{"compound": "Rb2Sn2O3", "space_group": "R-3m", "method": "r²SCAN", "bulk modulus K [GPa]": 30}
{"compound": "BeCa2N2", "space_group": "Ibam", "method": "r²SCAN+rVV10", "density [g cm⁻³]": 3.22, "formation energy ΔEcp relative to the most competing phases [meV atom⁻¹]": 124, "cohesive energy Ec [eV/atom]": 4.65}